Q: What does r2SCAN+rVV10 give for a polar o-phase (Pca21) HfO₂ (101) film with 8 layers of metal ions and vacuum on both sides (polarization along c, per 36 Å² cell: 3 H₂O on each side, 1 H⁺ removed from the positive side and added to the negative side) (remark: not checked against measurements)?
A: The mean M–(μ_3-O) bond distance on the face with positive bound charge is 2.08 Å, the mean Bader charge qB of μ_3-O at the surface on the positive side of the polarization is -1.32 e, the average bond length of OH coordinated to 1 cation on the positively polarized surface is 1.99 Å, the mean q_Bader of OH bound to 1 cation (P+ surface) is -0.67 e, the mean length of the bonds from OH to its 2 coordinating metal ions at the positive polar termination is 2.18 Å and the mean Bader charge of μ_2-OH on the face at the positive end of the polarization is -0.69 e.